Calculated properties

DFT (r2SCAN) gives Cl(S) (site 1 of 2) in CdS (cadmium sulphide) in Pmmn (on 1 of 12 sublattice sites) a unit-cell parameter a of 4.218 Å, a lattice constant b of 13.06 Å, a c of 6.203 Å, a doped-site bond distance d_avg, averaged over the 4 nearest neighbours of 2.735 Å and a change in average atomic volume of 2.769 %.

hybrid DFT (HSE06) predicts that MgSnP (100) in P4/nmm (8.8 Å slab) has a work function φ of 3.52 eV.

DFT (PBEsol) predicts that WRhNi6 in I4/mmm has an elastic modulus C13 of 210.1 GPa, an elastic modulus C33 of 301.8 GPa, an elastic modulus C44 of 162.9 GPa, a maximum spin magnetic moment on a single atom of 0.298 μB, a ν_H of 0.310 and a v_L (polycrystal) of 5.844 km/s.

HSEsol predicts that IrRhZnSi (110) in F-43m (4.2 Å slab) (remark: doubtful: it includes the strain energy of another functional's geometry) has an E_surf of 1.89 J/m^2.

BEEF-vdW predicts that Cs2IrClBr5 in I4mm (remark: doubtful: it includes the strain energy of another functional's geometry) has a formation energy per atom of -1.21 eV/atom.

DFT (PBEsol) gives Zr3TiCu2Au6 in I4mm a formation energy per atom of -0.48 eV/atom.

PBEsol+DMFT predicts that a neutral K interstitial in K2MnSe2 in Ibam (30-atom cell) (remark: not the ground state) has a largest long-lived d-shell local moment in the paramagnetic state of 4.763 μB and an instantaneous d-shell moment (maximum over sites) of 4.788 μB.

DFT (PBEsol) predicts that C(i)⁰ in Zr4C3Si in P6_3/mmc (64-site supercell) has an electronic DOS in a window of about ±0.4 eV centered on the Fermi energy of 0.239 states/eV per atom.

WC predicts that Ta substituting for Hf in Hf2V3Fe in R-3m (1 in 8) has an electronic DOS in a window of about ±0.4 eV centered on the Fermi energy of 0.947 states/eV per atom.

r²SCAN+D3(BJ) gives BaTiV2O8 (10-10) in P-3m1 (9.5 Å slab) a calculated lowest direct bandgap of 2.703 eV.

DFT (r2SCAN) gives Fe4Ni5 (100) in I4/mmm (3.8 Å slab) an electronic DOS in a window of about ±0.2 eV centered on the Fermi energy of 0.781 states/eV per atom, a spin polarization ratio near the Fermi energy of -62.48 % and a maximum spin magnetic moment on a single atom of 3.206 μB.

DFT (PBEsol) predicts that Hg substituting for Al (4-fold site) in RuPtAl4 in R-3m (1 in 16) has a substitutional energy of 1.51 eV.

DFT (r2SCAN) predicts that Zn(Co) in Co2In3 in P-3m1 (on 1 of 12 sublattice sites) (remark: doubtful: the cells may differ in a second way, such as a distortion that only some of them made, so their differences needn't come from the stated change) has a substitutional energy of -0.81 eV.

hybrid DFT (HSE06) predicts that RhCo in P4mm has an electronic DOS in a window of about ±0.2 eV centered on the Fermi energy of 0.549 states/eV per atom, a spin polarization ratio near the Fermi energy of -50.12 % and a maximum spin magnetic moment on a single atom of 2.273 μB.

DFT (PBEsol) gives YScAuAg in P4mm an electronic DOS in a window of about ±0.2 eV centered on the Fermi energy of 0.741 states/eV per atom, an average v_F of 4.284 10⁵ m/s, a polycrystalline shear modulus in the Voigt-Reuss-Hill approximation of 36.12 GPa, a Young's modulus (Voigt–Reuss–Hill average) of 95.98 GPa, an elastic modulus C11 of 132.0 GPa and an elastic modulus C12 of 68.31 GPa.

optB88-vdW gives Ge(N) in LiBeN in P2_1/c (on 1 of 16 sublattice sites) (remark: doubtful) a calculated largest gap near E_F of 1.282 eV.